Q: What does OFR2 give for ordered Ru₅Si₀.₅Ge₀.₅ (space group C2/m) (remark: doubtful: it includes the strain energy of another functional's geometry)?
A: The formation energy referenced to the Cmmm phases of Ru₅Si and Ru₅Ge is 1.595 meV per atom.